Q: What does PBEsol give for GdNiIn [P-62m]?
A: The current weighted mean free path at 300 K is 4.0 nm and the currents spin polarisation towards the majority is -4 %.

Q: What does PBEsol give for hexagonal Sc2Fe3Si [P63/mmc]?
A: The current weighted mean free path at 300 K is 5.4 nm and the size of the currents spin polarisation is 0.0 %.